Calculated properties

crystal & symmetry & theory & remark & energy of formation [eV/atom] \\
\hline
S8 Se2 Sn4 Zr1 & P3m1, #156 & WC & doubtful: it includes the strain energy of another functional's geometry & -0.65 \\
Nb2 S5 & Pmmn, #59 & AM05 & - & -0.73 \\
BaGeO3 & P63mc & PBE & - & -2.17 \\
AuCu2AsS4 & P-42m & WC & - & -0.06 \\
Al1 Ga1 O6 Sc2 & P$\bar{6}$m2, #187 & PBEsol & - & -3.09 \\
Al3In5O12 & P1 & MACE-MPA-0 (machine-learned potential) & - & -2.19 \\
Ge1 Pd2 Si1 & Pmma, #51 & PET-OMat-S (machine-learned potential) & - & -0.43 \\
Bi2 O1 Se1 Te1 & R3m, #160 & PBE & doubtful: it includes the strain energy of another functional's geometry & -0.45 \\
Hf1 Mo2 O8 Zr1 & C222, #21 & PBEsol & - & -2.65 \\
Bi1 Ge1 Sb1 Se4 & I$\bar{4}$m2, #119 & vdW-DF-cx & - & -0.21 \\
Ca1 Nb2 O6 Pb1 & P4mm, #99 & PBEsol & - & -2.46 \\
Ge1 O8 Si1 Sn4 & P3m1, #156 & PBEsol & - & -1.48 \\
Ag4AsBr & R-3m & MS2 & doubtful: it includes the strain energy of another functional's geometry & 0.12 \\
Fe2 Ni1 & P$\bar{3}$m1, #164 & PW91 & - & 0.03 \\
Ge1 Sn1 & P6$_{3}$mc, #186 & PBE & - & 0.04 \\
Li2 Mg1 Sb1 & P6$_{3}$/mmc, #194 & PET-MAD-S 1.6 (machine-learned potential) & - & -0.42 \\
Al1 B4 Nb1 & Pmmm, #47 & MACE-MPA-0 (machine-learned potential) & - & -0.37 \\
O6 Te1 Tl6 & R$\bar{3}$, #148 & PBEsol & doubtful: it includes the strain energy of another functional's geometry & -0.76 \\
Cd5 Hg1 Te6 & Cm, #8 & r²SCAN & - & -0.50 \\
Ga5 Sb1 Se2 Te7 & P3m1, #156 & LDA & doubtful: it includes the strain energy of another functional's geometry & -0.19 \\
S2 Se4 Ti3 & P$\bar{3}$m1, #164 & rev-vdW-DF2 & doubtful: it includes the strain energy of another functional's geometry & -1.27 \\
Pb2 S6 Sn1 Zr1 & Cm, #8 & r²SCAN & - & -0.83 \\
Al6 Si1 & C2/m, #12 & PBEsol & - & 0.04 \\
Cl2 Ga2 Mg3 O5 & I4/mmm, #139 & r2SCAN+D3(BJ) & doubtful: it includes the strain energy of another functional's geometry & -2.08 \\